Simulation summary

bare Mo(110), surface Mo atom (bonded to 10 Mo, and to C of the adsorbate; 0.1 Å above the adsorbate-free surface's top heavy atom; one of 2 alike) beside intact adsorbed C2H2, coverage 0.89 per nm²
functional: r2SCAN on r2SCAN+rVV10 geometries
ground-state Bader charge of Mo: 0.28 e
Bader charge of Mo with the core hole (hole charge included): -0.19 e

fluorinated m-HfO2(001) with 7.6 bridging F/nm², Mo atom (in F5Mo; bonded to 5 F, and to O of the surface) of reacted MoF6 (split into F5Mo (on Hf and O) and F (on Hf)), surface coverage 0.95 nm⁻²
functional: r2SCAN on r2SCAN+rVV10 geometries
remark: one of several forms of this termination; the surface is metastable, as it has a lower form; other products may be lower; less sure, as electrons probably drifted into a level that the hole pulls down
Bader charge of Mo with the core hole (hole charge included): 2.81 e
change in adsorbate Bader electron population from the ground state to the core-hole state (overestimates electron transfer): 0.66